First-principles data

Q: What does GGA-PBEsol give for a substitutional In impurity at the Pd site (InPd) (next to 8 Ag and 4 Pd) in Pd$_{4}$Ag$_{5}$ (space group C2/m) (1/16 substitution)?
A: The density of states within about 0.4 eV of the Fermi level is 0.407 states/eV per atom.

Q: What does GGA-PBEsol give for neutral H in an interstitial position (H$_{\mathrm{i}}$) in Sc$_{6}$RuBi$_{2}$ (space group P$\bar{6}$2m) (27 atoms per supercell)?
A: The density of states within about 0.4 eV of the Fermi level is 0.914 states/eV per atom.

Q: What does r2SCAN+SOC give for Y$_{6}$Ag$_{6}$Al$_{15}$Ge (space group P1)?
A: The density of states within about 0.4 eV of the Fermi level is 0.361 states/eV per atom.

Task: estimate the r²SCAN result for Ag substituting for Cu in CuAl2O4 (space group Fd-3m) (1 in 4) (remark: doubtful: the cells may differ in a second way, such as a distortion that only some of them made, so their differences needn't come from the stated change).
Answer: density of states within about 0.4 eV of the Fermi level 0.215 states/eV per atom and spin polarisation near the Fermi level -79.07 %

Task: estimate the HSE result for a substitutional vanadium impurity at the Ti site in TiCoAs (space group Pnma) (1/8 substitution).
Answer: density of states within about 0.4 eV of the Fermi level 0.326 states/eV per atom, spin polarisation near the Fermi level -14.62 %, net spin moment of the cell 3.603 μB and largest spin moment on one atom 1.343 μB

Task: estimate the BEEF-vdW result for TaSn$_{2}$Pt$_{2}$Se$_{10}$ (space group P$\bar{3}$m1).
Answer: density of states within about 0.4 eV of the Fermi level 0.225 states/eV per atom

Task: estimate the r²SCAN result for Mo$_{4}$GaGeC$_{2}$ (space group P$\bar{6}$m2).
Answer: density of states within about 0.4 eV of the Fermi level 0.547 states/eV per atom

Task: estimate the AM05 result for a substitutional N impurity at the C site (NC) (next to 4 Si) in WSi$_{2}$C$_{3}$ (space group P3m1) (1/12 substitution).
Answer: density of states within about 0.4 eV of the Fermi level 0.353 states/eV per atom

Task: estimate the HISS result for Ca2GaBi4 (space group I4/mmm) (remark: doubtful).
Answer: density of states within about 0.4 eV of the Fermi level 0.346 states/eV per atom

Task: estimate the r²SCAN result for BaCaCuO3 (space group P-1).
Answer: density of states within about 0.4 eV of the Fermi level 0.121 states/eV per atom

Task: estimate the r²SCAN result for a neutral Mg interstitial (Mg$_{\mathrm{i}}$) in CaMg$_{6}$Y$_{2}$ (space group P$\bar{3}$1m) (54 atoms per supercell).
Answer: density of states within about 0.4 eV of the Fermi level 0.783 states/eV per atom

Q: What does HSEsol give for a neutral Ni monovacancy in IrPdNi2Si2 (space group P4mm) (24-atom simulation cell)?
A: The density of states within about 0.4 eV of the Fermi level is 0.285 states/eV per atom.

Q: What does r2SCAN+SOC give for a substitutional Si impurity at the Sn site (SiSn) (site 1 of 3) in Sn$_{3}$Ge$_{7}$C$_{2}$ (space group Cm) (1/9 substitution)?
A: The density of states within about 0.4 eV of the Fermi level is 0.130 states/eV per atom.

Task: estimate the r²SCAN result for Au$_{4}$In$_{4}$SnBi$_{3}$ (space group Pm).
Answer: density of states within about 0.4 eV of the Fermi level 0.379 states/eV per atom, shear modulus (Hill average) 10.85 GPa, Young's modulus (Hill average) 30.30 GPa, energy of mixing from AuInBi and AuInSn in the R-3m structure 3.679 meV/atom, Poisson's ratio (Hill average) 0.396 and longitudinal speed of sound in a polycrystal 2.445 km/s

Q: What does HISS give for a substitutional Hf impurity at the vanadium site (Hf$_{\mathrm{V}}$) (next to 4 Ti and 4 V) in TiV$_{2}$Ir (space group F$\bar{4}$3m) (1/16 substitution)?
A: The density of states within about 0.4 eV of the Fermi level is 0.626 states/eV per atom.

Q: What does optB88-vdW give for Pt$_{3}$Ir$_{2}$Al (space group Cmmm)?
A: The density of states within about 0.4 eV of the Fermi level is 1.016 states/eV per atom.